DFT results

[r2SCAN] triclinic PbHg₂MgTeS₃ in P1 (remark: doubtful: the cell and its end members may not have kept one structure): enthalpy of mixing ΔH_mix from the I4̄ end members PbHg₂MgTe₄ and PbHg₂MgS₄ = -16.92 meV atom⁻¹
[r2SCAN] monoclinic PbHg₂MgTe₂S₂ in C2 (remark: doubtful: the cell and its end members may not have kept one structure): enthalpy of mixing ΔH_mix from the I4̄ end members PbHg₂MgTe₄ and PbHg₂MgS₄ = 1.911 meV atom⁻¹